Computed values

aqueous-phase reaction of the [B(OH)$_{3}$-F]⁻ anion with water to break the B-F bond, 3 further explicit waters, in pure water, dissociative path by PBE0-D3(BJ)/SMD//B3LYP-D4 (remark: this method missed its lab check) → overall free-energy barrier ΔG‡ (25 °C, largest climb from the reactants or any earlier minimum) 40.8 kJ mol⁻¹, log10 of the reaction rate per bond in 1/s from the Eyring equation for pure water at 25 °C 5.6
monoclinic (P21/c) ZrO2 with S on 6.25% of the anion sites, no applied stress or strain, modeled with a Zr$_{32}$O$_{60}$S$_{4}$ cell by r²SCAN+rVV10 → mean Born dynamical charge of Zr 5.34 e, mean Born dynamical charge of O -2.71 e, mean Born dynamical charge of S -2.07 e
fcc Cu(001) / Si-terminated C11b MoSi2(001) junction, stack given from the bottom upwards, 8:5 matched surface cells, coherency strain up to 0.1%, azimuthal misorientation 18° between successive crystals' close-packed rows by PBEsol + Landauer transport (remark: the same calculation in r2SCAN missed its lab check on sharp joins of pure metals; an idealized interface; sensitive to the cell, as the crystal has few channels) → AR 35.0 fΩ m², R̄ (incident from bottom Cu) 97.7 %, average reflection probability of electrons arriving from the overlying MoSi$_{2}$ 81.6 %, Landauer conductance per unit area 0.02564 ×10¹⁵ S/m²
hydroxylated wurtzite ZnO(0001), with 5.6 bridging OH per nm², Zn atom (in C2H5Zn; bonded to C, and to 2 O of the surface) of the adsorbed product of the step O-H* + ZnEt2 → O-ZnEt* + C2H6, coverage 0.92 per nm² by r²SCAN ΔSCF on r²SCAN+rVV10 geometries (remark: not checked against measurements; the slab has an unscreened polarization field; the product may have lower forms) → core-level Zn 2p3/2 binding-energy shift (relative to Zn bonded to 2 C in gaseous ZnEt2) -3.62 eV, initial-state part of the Zn 2p3/2 shift (relative to Zn bonded to 2 C in gaseous ZnEt2) -2.39 eV, final-state (screening) part of the Zn 2p3/2 shift (relative to Zn bonded to 2 C in gaseous ZnEt2) -1.23 eV
AlN (aluminum nitride) by DFT (PBEsol) → unit-cell parameter a 3.113 Å, unit cell dimension c 4.982 Å [experimental value: a = 3.112 Å (wurtzite, 300 K)]
aqueous C4H5O4⁻, singlet, protonated at carboxyl O; ligand, in any protonation state: succinate by ωB97M-V/SMD//B3LYP-D4 with no outer waters → partial charge on the most negative donor atom from intrinsic atomic orbital analysis -0.79 e, partial charge on the most positive H atom from intrinsic atomic orbital analysis 0.426 e
the gas-phase ion-pair formation e⁻ + MoHCl3 → MoCl3⁺ + H⁻ + e⁻ by PBE0-D3(BJ)//ωB97X-D3(BJ) (remark: not checked against measurements) → thermochemical reaction threshold ΔE(0 K) 10.70 eV
Al (aluminum) (Fm-3m), Ga substituting for Al at the unstable stacking fault for 1/6[11-2] slip on (111) by RPBE on r²SCAN geometries (remark: not checked against measurements) → ΔE$_{seg}$ (site adjacent to the fault plane, nearest position, negative = segregation favored) -0.054 eV
(2×1)-reconstructed Si$_{0.5}$Ge$_{0.5}$(100) with each dimer atom capped by one H, reaction Ge-H* + SiH3Me → Ge-SiH2Me* + H2 (SiH3Me = methylsilane), supercell area of 1.22 nm² by rev-vdW-DF2//r²SCAN+rVV10 (remark: not checked against measurements; one random arrangement of the alloy) → reaction energy from the separated reactants to the adsorbed products -0.42 eV, ΔE$_{r}$ for non-interacting reactants going to non-interacting products -0.38 eV, desorption energy of the gaseous by-product 0.04 eV
gas-phase dissociative ionization e⁻ + Nb(NtBu)H2 → NbH2⁺ (rearranged) + NtBu + 2 e⁻ by B2GP-PLYP-D3(BJ)//ωB97X-D3(BJ) (remark: not checked against measurements) → thermochemical reaction threshold ΔE(0 K) 13.07 eV
gas-phase reaction CH3C(O)OH + Si(OCH3)(OSiH3)3 → CH3OH + Si(OSiH3)3(OC(O)(CH3)), second reactant: a molecular model of a methoxy group; surface modeled: silica by r²SCAN-D4//ωB97X-D3(BJ) (remark: not checked against measurements) → enthalpy of the singlet transition state relative to the separated reactants at 298 K 13.5 kJ mol⁻¹
gas-phase dissociative electron attachment e⁻ + TiCp(OH) → TiCp + OH⁻ by r²SCAN-D4//ωB97X-D3(BJ) (remark: not checked against measurements; a ground state's spin is unsure) → thermochemical reaction threshold ΔE(0 K) 3.85 eV